DFT results

Compound  Space group  Case  Functional  Remark  Result
Mo  Im-3m, cubic  (100) cleavage through a layer of substitutional Mn on Mo sites, manganese sheet concentration 2.52/nm², equivalent to 1 in every 4 primitive planar cells, neutral supercell, split at an interlayer distance of 1.58 Å  r2SCAN  r2SCAN probably overstates the clean faces' magnetism  largest magnetic moment on any atom after complete rigid separation 3.96 μB
SiH3* on Si-terminated C54-TiSi2(111) precovered by I* at 5.9 nm⁻²  -  periodic surface cell of 1.36 square nanometres  rev-vdW-DF2  this method missed its lab check on clean surfaces; the surface itself rearranges; the layer has a lower arrangement that the search missed  formation energy w.r.t. SiH4(g) + H2(g) -0.40 eV; adsorption energy penalty vs. the clean surface (positive = weaker binding) 0.00 eV